Computed values

amorphous Al₀.₈Sc₀.₁₂La₀.₀₈O₁.₅
functional: r2SCAN+rVV10
remark: a learned potential made the glass
Cahill minimum lattice thermal conductivity at 300 K: 1.3 W m⁻¹ K⁻¹
glass-limit thermal conductivity from Cahill's formula for T ≫ Θ_D: 1.6 W m⁻¹ K⁻¹
longitudinal sound velocity: 6.94 km/s
shear sound velocity: 3.77 km/s